Simulation summary

## Mn6GaGe (P4/mmm)
PBEsol results
remark: not the ground state
bulk modulus: 208 GPa

## Ag3GeF7 (R3m)
PET-MAD-S 1.6 (machine-learned potential) results
bulk modulus: 65 GPa

## ScTeCl (Pmmn)
HSE06+D3 results
bulk modulus: 23 GPa

## Pd6Ge2Si (P-62m)
PBEsol results
bulk modulus: 188 GPa